First-principles data

- H/Si(111) at a coverage of one H on every top-layer Si atom, etch step (*Si)3Si• + ClF3(g) → (*Si)3SiF + ClF2(g) (the dangling bond taking F from ClF3), 1.15 nm² cell: r2SCAN+rVV10 (remark: its k-points omit Γ, so the gap may be too wide) highest occupied level of the slab (before the step, relative to vacuum) -5.06 eV, lowest unoccupied level of the slab (before the step, relative to vacuum) -3.96 eV
- hydroxylated (101) face of α-cristobalite (SiO₂) bearing 4.9 Q³ silanols per nm², etch step (*O)3SiF + H2O(g) + H2O(g) → (*O)2SiF(OH) + *OH + H2O(g) (H2O breaking the Si-O back bond, with a second H2O as the proton's relay), 1.63 nm² cell: r2SCAN+rVV10 highest occupied level of the slab (after the step, with any gaseous product gone, relative to vacuum) -8.06 eV, lowest unoccupied level of the slab (after the step, with any gaseous product gone, relative to vacuum) -1.51 eV, change in the cell's outward dipole (after the step, with any gaseous product gone, from the surface before the step) 0.06 e Å